Crystal & Case & Theory & Remark & Site-projected moment of W (Hirshfeld scheme) [μ_B] & Total spin moment of the cell [μ_B] \\
\hline
single W atom on suspended single-layer 1T-HfS$_{2}$ with one V_S in the top face & adsorption site on approach from below & r2SCAN+rVV10 & the spin state depends on the k-mesh & 0.49 & 2 \\